{"formula": "monoclinic Ga2O3", "case": "iron substitutional on gallium, on Ga bonded to 6 O at 2.00 Å on average, magnetization 4 μB per cell at charge +1 and 5 μB per cell at charge 0", "xc": "DD-r2SCAN + one-dimensional multiphonon theory with HSE06 coupling", "remark": "the spin is unsure; the carrier changes its orbital on the way; the host also self-traps holes; from an extrapolated curve; such values missed their lab check badly, and real capture can be far faster", "direct MPE hole capture cross section at room temperature (initial charge 0) [cm²]": 2.9e-15}
{"formula": "the reaction SiCl2CH3* → SiClCH3* + Cl* on Si-terminated tetragonal MoSi2(112)", "xc": "RPBE//rev-vdW-DF2", "remark": "not checked against measurements", "reaction energy at infinite separation of the adsorbed species [eV]": -0.10}
{"formula": "AlN", "sg": "P6_3mc", "case": "ordered alloy with Ga substituting for 1 of 4 Al atoms, hexagonal wurtzite, P3m1-symmetric Al3GaN4 cell with no net charge, containing pure Ga (0001) atomic layers, stretched along [0001], free of lateral and shear stress", "xc": "RPBE", "remark": "not checked against measurements; earlier instabilities weren't tested", "ideal strength in tension (first peak of the true stress vs. strain curve) [GPa]": 32.7, "engineering tensile strain at peak stress [%]": 14.1, "relative change in theoretical tensile strength σth vs. the pure host [%]": -7.8}
{"formula": "zinc-blende SiGe", "sg": "F-43m", "case": "vacancy of Si next to interstitial H, an ordered alloy, in its lowest form at each charge", "xc": "hybrid DFT (HSE06)", "remark": "the spin is unsure; not checked against measurements", "(0/−) defect level above the top of the valence band [eV]": 0.46, "linear pressure coefficient of ε(0/-1) − E_VBM [meV/GPa]": 1, "linear pressure coefficient of E_CBM − ε(0/-1) [meV/GPa]": -18}
{"formula": "V_O defect in a stack of a-Ta2O5 sandwiched between TiN(001) electrodes, with added O at an areal density of 5.2 nm⁻²", "case": "distance to the outermost electrode plane 1.9 Å, interface 2, neighbours: 1 Ta, 1 Ti, sheet density 8.6×10¹³ cm⁻²", "xc": "DFT (r2SCAN)", "remark": "one site in one model; only metastable here; not checked against measurements", "formation energy with the electron reservoir at the electrode Fermi level and O2 molecules as the atomic reservoir [eV]": 3.18, "ΔE for O scavenging from this site into an inner N site of the electrode, displaced N towards or into the interface (negative if favourable) [eV]": 3.35, "energy to transfer this site's O onto an already vacant N site of the electrode (negative if energetically favourable) [eV]": -1.54, "ΔE_seg of O from this site to the nearer interface (negative = favourable) [eV]": 0.27}
{"formula": "gaseous α-terpinene", "case": "name: 1-isopropyl-4-methyl-1,3-cyclohexadiene", "xc": "ωB97X-D3(BJ)", "zero-point vibrational energy (ZPVE) [eV]": 6.453}
{"formula": "the gas-phase dissociative electron attachment e⁻ + AlCl(AsH3) → AlCl⁻ + AsH3", "xc": "B2GP-PLYP-D3(BJ)//ωB97X-D3(BJ)", "remark": "not checked against measurements", "thermodynamic threshold energy at 0 K [eV]": 0.02}
{"formula": "reaction C6H6* → cyclo[CCHCHCHCHCH]* + H* on Si-terminated C54-TiSi2(111)", "xc": "rev-vdW-DF2", "remark": "not checked against measurements", "reaction energy at infinite separation of the adsorbed species [eV]": -0.01}
{"formula": "gas-phase reaction SiF(CH3)3 → SiF(CH2)(CH3)2 + H", "xc": "r2SCAN+rVV10//PBE0-D3(BJ)", "remark": "not checked against measurements", "298 K enthalpy of reaction [kJ mol⁻¹]": 406.8}
{"formula": "5-monolayer MoSe2 film with AbA CaC AbA CaC AbA stacking order", "case": "bottom-up stacking notation, uppercase anions", "xc": "r2SCAN+rVV10", "remark": "not checked against measurements", "valence-band maximum (VBM) at Γ vs. vacuum above the slab [eV]": -5.251, "layer 1 character of the valence-band maximum (bottom layer = 1) [%]": 5, "layer 2 character of the valence-band maximum (bottom layer = 1) [%]": 24, "layer 3 character of the valence-band maximum (bottom layer = 1) [%]": 41, "layer 4 character of the valence-band maximum (bottom layer = 1) [%]": 24, "layer 5 character of the valence-band maximum (bottom layer = 1) [%]": 5}
{"formula": "surface reaction CH3OH_ads → CH3O_ads + H_ads on single-crystal Rh(111)", "xc": "r2SCAN+rVV10//rev-vdW-DF2", "remark": "not checked against measurements; the slab's lower magnetic state isn't used", "reaction energy at infinite separation of the adsorbed species [eV]": -0.30}
{"formula": "B-Ta2O5", "sg": "C2/c", "case": "lanthanum substitutional on tantalum, μi = μi(pure element) for every species", "xc": "rev-vdW-DF2 with HSE06 band edges", "remark": "not converged with the cell's size; not checked against measurements", "defect formation enthalpy with the Fermi energy at midgap [eV]": 2.15, "stable charge state q at midgap EF [e]": -2}